crystal; case; functional; remark; reactive adsorption energy E_ads vs. gas-phase adsorbate (more negative = stronger binding) [eV]
AlCl3 adsorbed on low-cristobalite SiO2(101) with a surface OCH3 density of 4.9 nm⁻²; coverage 0.61 per nm², reacted: split into AlCl2 (on O) and CH3Cl (with CH3 from the surface, unbound), 1 Al-Cl bond opened; RPBE-D3//r2SCAN+rVV10; "not checked against measurements; counts from the monomer, though the vapour can be largely dimers; other products may be lower"; -1.41
PCl3 adsorbate on a bare α-Al2O3(0001) slab; coverage 0.73 per nm², reacted: split into P (on O) and 3 × Cl (on Al), 3 P-Cl bonds opened; RPBE-D3//r2SCAN+rVV10; "not checked against measurements; other products may be lower"; -4.57
SF4 on the bare p(2×2)-reconstructed Si(100) surface with buckled dimers; coverage 0.85 per nm², reacted: split into SF (on Si) and 3 × F (on Si), 3 S-F bonds opened; ωB97M-V//r2SCAN+rVV10; "the same calculation in r2SCAN+rVV10 missed its lab check; other products may be lower"; -9.01